compound, space group, case, method, result
monoclinic HfZrCoSi2, "C2/m, monoclinic", -, vdW-DF2, density of states within about 0.2 eV of the Fermi energy 0.691 states/eV per atom
L10 AuCu, P4/mmm, +1.6% uniaxial strain along [110], vdW-DF3-opt2, density of states within about 0.2 eV of the Fermi energy 0.300 states/eV per atom; elastic strain energy 0.207 meV per atom; stress along the uniaxial loading direction (positive for tension) -0.178 GPa